HSEsol gives the (11-20) rhombohedral Zn3Mg2S3Te2 surface (R3m) (6.1 Å thick) an electron affinity χ of 3.1 eV.
DFT-HSE06 gives the (100) orthorhombic SnLa2Se5 surface (Pbam) (8.1 Å thick) an electron affinity χ of 5.2 eV.
DFT-r2SCAN predicts that the (010) monoclinic SnCuSbSe3 surface (P21/m) (10.0 Å thick) has an electron affinity χ of 4.3 eV.
DFT-r2SCAN predicts that the (010) orthorhombic ZnBeS2 surface (Pmn21) (21.7 Å thick) has an electron affinity χ of 2.9 eV.
EV93 predicts that a sheet of MnBr2 (P63mc) (2 layers) has an electron affinity χ of 3.8 eV.
N12 predicts that the (110) tetragonal MoHfO4 surface (I41/amd) (7.0 Å thick) has an electron affinity χ of 3.1 eV.
DFT-PBEsol gives the (001) monoclinic Sr4O3F2 surface (C2/m) (15.3 Å thick) an electron affinity χ of 1.3 eV.
HSE12s predicts that the (11-20) rhombohedral BiKSSe surface (R3m) (4.2 Å thick) has an electron affinity χ of 2.1 eV.